First-principles data

Q: What does PET-OMat-S (machine-learned potential) give for Li2ScMnSe4 in P2/m?
A: The formation energy per atom is -1.16 eV/atom.

Q: What does r2SCAN give for Sn<sub>4</sub>Ge<sub>5</sub>Si<sub>5</sub> in R3m?
A: The formation energy per atom is 0.12 eV/atom.

Q: What does LDA give for LiTlO in P63mc (remark: doubtful: it includes the strain energy of another functional's geometry)?
A: The formation energy per atom is -1.31 eV/atom.

Q: What does WC give for MnAg<sub>3</sub> in Pm-3m (remark: not the ground state)?
A: The formation energy per atom is 0.25 eV/atom.